Computed values

- CaIn3 [#139]: r2SCAN meta-GGA plasma frequency 6.89 eV, rms Fermi velocity 9.93 ×10⁵ m/s, resistivity times mean free path 11.0 ×10⁻¹⁶ Ω m², lowest plasma frequency 6.55 eV, highest plasma frequency 7.52 eV, resistivity times mean free path along best axis 9.30 ×10⁻¹⁶ Ω m²
- LaSi5 [#12]: r2SCAN meta-GGA plasma frequency 1.64 eV, rms Fermi velocity 4.46 ×10⁵ m/s, resistivity times mean free path 88.7 ×10⁻¹⁶ Ω m², lowest plasma frequency 1.23 eV, highest plasma frequency 1.91 eV, resistivity times mean free path along best axis 75.9 ×10⁻¹⁶ Ω m²
- Mg3Rh2In2 [#166]: r2SCAN meta-GGA plasma frequency 5.18 eV, rms Fermi velocity 6.63 ×10⁵ m/s, resistivity times mean free path 12.9 ×10⁻¹⁶ Ω m², lowest plasma frequency 3.60 eV, highest plasma frequency 5.81 eV, resistivity times mean free path along best axis 11.0 ×10⁻¹⁶ Ω m²
- SrAu2Sn2 [#12]: r2SCAN meta-GGA plasma frequency 5.53 eV, rms Fermi velocity 8.83 ×10⁵ m/s, resistivity times mean free path 14.7 ×10⁻¹⁶ Ω m², lowest plasma frequency 5.28 eV, highest plasma frequency 5.86 eV, resistivity times mean free path along best axis 13.7 ×10⁻¹⁶ Ω m²